DFT results

VHf2S2Se4 in C2 by HSE06 -> electronic DOS in a window of about ±0.2 eV centered on the Fermi energy 0.037 states/eV per atom, near-E_F spin polarization 66.28 %, highest spin magnetic moment among all atomic sites 1.192 μB
ScZn2 in P6/mmm by r2SCAN -> electronic DOS in a window of about ±0.2 eV centered on the Fermi energy 0.600 states/eV per atom, mean Fermi speed 5.309 10⁵ m/s
Au3AgNi2 in P4/mmm by r2SCAN -> electronic DOS in a window of about ±0.2 eV centered on the Fermi energy 0.876 states/eV per atom, near-E_F spin polarization -66.74 %, highest spin magnetic moment among all atomic sites 0.462 μB
YCuIn5 in P4/mmm by LAK -> electronic DOS in a window of about ±0.2 eV centered on the Fermi energy 0.350 states/eV per atom
Au2ZnGa2 in P-3m1, using the Pt2ZnGa2 cell parameters by PBEsol -> electronic DOS in a window of about ±0.2 eV centered on the Fermi energy 0.263 states/eV per atom, Drude plasma energy ħω_p averaged over directions 6.564 eV, bare in-plane plasma frequency ω_p,ab 6.586 eV, bare c-axis plasma frequency ω_p,c 6.519 eV, directionally averaged resistivity–mean free path product 11.97 10⁻¹⁶ Ω m², in-plane ρ_0 × λ (⊥ c) 12.42 10⁻¹⁶ Ω m²
Heusler HfCo2Sn by MS2 -> electronic DOS in a window of about ±0.2 eV centered on the Fermi energy 0.199 states/eV per atom, mean Fermi speed 5.311 10⁵ m/s, near-E_F spin polarization 99.35 %, highest spin magnetic moment among all atomic sites 1.132 μB
B8 aluminum arsenide, (0001) biaxial strain, ε = -2.4% by HSE06 -> electronic DOS in a window of about ±0.2 eV centered on the Fermi energy 0.168 states/eV per atom, mean Fermi speed 6.652 10⁵ m/s, average of the two in-plane principal stresses (tension taken as positive) -4.684 GPa
Lu2AsBi in R-3m, (0001) biaxial strain, ε = +2.4% by WC -> electronic DOS in a window of about ±0.2 eV centered on the Fermi energy 0.164 states/eV per atom, mean Fermi speed 6.812 10⁵ m/s
Ta3Mo3Pt2 in R32 by OFR2 -> electronic DOS in a window of about ±0.2 eV centered on the Fermi energy 0.999 states/eV per atom
AgNi2Co3 in P4/mmm by WC -> electronic DOS in a window of about ±0.2 eV centered on the Fermi energy 1.244 states/eV per atom, near-E_F spin polarization -76.62 %, highest spin magnetic moment among all atomic sites 1.781 μB
SrZn2Ge2 in P-3m1, on the lattice of SrSn2Ge2 by r²SCAN+D3(BJ) -> electronic DOS in a window of about ±0.2 eV centered on the Fermi energy 0.589 states/eV per atom
GaAlNAs in P3m1 by LDA+SOC -> electronic DOS in a window of about ±0.2 eV centered on the Fermi energy 0.145 states/eV per atom
VZr2S3Se3 in P3m1 by rVV10+SOC -> electronic DOS in a window of about ±0.2 eV centered on the Fermi energy 0.289 states/eV per atom, highest spin magnetic moment among all atomic sites 1.253 μB, maximum on-site orbital magnetic moment (absolute value) 0.019 μB
Mo2ReSSe5 in Cm, (001) plane strained biaxially by -2.4%, remaining dimensions unchanged by LDA -> electronic DOS in a window of about ±0.2 eV centered on the Fermi energy 0.413 states/eV per atom
PbTe3 in P4/mmm, on the lattice of SnTe3 by AM05 (remark: doubtful: the k-mesh, or the interpolation on it, may be too coarse) -> electronic DOS in a window of about ±0.2 eV centered on the Fermi energy 0.424 states/eV per atom, mean Fermi speed 10.88 10⁵ m/s
TiAl7 in Fm-3m by LDA -> electronic DOS in a window of about ±0.2 eV centered on the Fermi energy 0.648 states/eV per atom
Ti2As in I4/mmm by rev-vdW-DF2 -> electronic DOS in a window of about ±0.2 eV centered on the Fermi energy 0.733 states/eV per atom
TaTiC in Pmmn, using the ZrTiC cell parameters by r²SCAN+rVV10 -> electronic DOS in a window of about ±0.2 eV centered on the Fermi energy 0.581 states/eV per atom
ZrVSe4 in C2/m by r²SCAN+rVV10 -> electronic DOS in a window of about ±0.2 eV centered on the Fermi energy 0.344 states/eV per atom, near-E_F spin polarization 62.96 %, highest spin magnetic moment among all atomic sites 1.449 μB
RhAl in P4/mmm, on the lattice of AgAl by HSE06 -> electronic DOS in a window of about ±0.2 eV centered on the Fermi energy 0.348 states/eV per atom, mean Fermi speed 9.125 10⁵ m/s
TiPt2Cu in I4/mmm by r2SCAN -> electronic DOS in a window of about ±0.2 eV centered on the Fermi energy 0.420 states/eV per atom, mean Fermi speed 5.100 10⁵ m/s, Drude plasma energy ħω_p averaged over directions 4.830 eV, bare in-plane plasma frequency ω_p,ab 3.957 eV, bare c-axis plasma frequency ω_p,c 6.219 eV, directionally averaged resistivity–mean free path product 12.19 10⁻¹⁶ Ω m²
Y2ZnPd3 in R-3m by PBEsol -> electronic DOS in a window of about ±0.2 eV centered on the Fermi energy 0.512 states/eV per atom, Voigt–Reuss–Hill shear modulus 48.53 GPa, E_VRH 128.5 GPa, elastic stiffness c11 203.3 GPa, elastic stiffness c12 72.90 GPa, elastic stiffness c13 81.65 GPa
LaAuGa6 in P4/mmm by PBEsol -> electronic DOS in a window of about ±0.2 eV centered on the Fermi energy 0.271 states/eV per atom
BaCaAu4Si4 in Cmmm by SCAN -> electronic DOS in a window of about ±0.2 eV centered on the Fermi energy 0.338 states/eV per atom
Nb6IrPd in I4/mmm by r2SCAN -> electronic DOS in a window of about ±0.2 eV centered on the Fermi energy 0.992 states/eV per atom
SrAg2P2 in I4/mmm, using the SrPd2P2 cell parameters by LDA -> electronic DOS in a window of about ±0.2 eV centered on the Fermi energy 0.274 states/eV per atom
NbIrCo2 in P4/mmm, (110) biaxial strain, ε = -0.8% by N12 -> electronic DOS in a window of about ±0.2 eV centered on the Fermi energy 0.846 states/eV per atom, mean Fermi speed 3.132 10⁵ m/s, Drude plasma energy ħω_p averaged over directions 4.766 eV, directionally averaged resistivity–mean free path product 9.354 10⁻¹⁶ Ω m², E(ε) − E(0) 3.117 meV per atom, average of the two in-plane principal stresses (tension taken as positive) -4.274 GPa
Au3Ag3Al2 in P-62m by LAK -> electronic DOS in a window of about ±0.2 eV centered on the Fermi energy 0.213 states/eV per atom
TiNi4Ga in F-43m, using the ZrNi4Ga cell parameters by optB88-vdW -> electronic DOS in a window of about ±0.2 eV centered on the Fermi energy 0.975 states/eV per atom
titanium arsenide in P-6m2, (0001) biaxial strain, ε = -3% by LDA -> electronic DOS in a window of about ±0.2 eV centered on the Fermi energy 1.199 states/eV per atom, mean Fermi speed 2.313 10⁵ m/s, near-E_F spin polarization -14.75 %, highest spin magnetic moment among all atomic sites 0.456 μB, E(ε) − E(0) 15.30 meV per atom, average of the two in-plane principal stresses (tension taken as positive) -4.603 GPa
Ta2GeSi3 in C2 by LDA -> electronic DOS in a window of about ±0.2 eV centered on the Fermi energy 0.288 states/eV per atom
LaAl in Pm-3m, using the YAl cell parameters by r2SCAN -> electronic DOS in a window of about ±0.2 eV centered on the Fermi energy 0.377 states/eV per atom, mean Fermi speed 4.471 10⁵ m/s